Calculated properties

1. (101) surface of α-cristobalite SiO2 with a single-silanol density of 4.9 nm⁻², etch step (*O)SiF3 + H2O(g) + H2O(g) → *OH + H2O(g) + SiF3(OH)(g) (H2O breaking the last Si-O back bond, with a second H2O as the proton's relay; once the site has reacted with 2 HF), 1.63 nm² slab model: rev-vdW-DF2//r²SCAN+rVV10 (remark: not checked against measurements) E(slab with both reactants co-adsorbed) − E(slab) − ΣE(isolated molecules) -1.40 eV, E(separated products) − E(separated reactants) 0.13 eV, E(adsorbed products) − E(separated reactants) -0.96 eV, ΔE for desorbing both volatile reaction products 1.09 eV
2. β-Si3N4(0001) surface with 6.0 NH2/nm² and 6.0 NH/nm², reaction N-GaMe2* + NH3 + NH3 → N-GaMe(NH2)* + CH4 + NH3 (co-reactant's ligand exchange; following N-H* + GaMe3 → N-GaMe2* + CH4; the grafted Ga is bonded to one N and one NH2 of the surface), lateral cell size 1.50 nm²: HSE06-D3(BJ)//r²SCAN+rVV10 with a ωB97M-V cluster correction (remark: not checked against measurements) binding energy of both co-adsorbed molecules before reaction, negative if bound -0.78 eV, ΔE_rxn from separated reactants to products still adsorbed on the surface -0.79 eV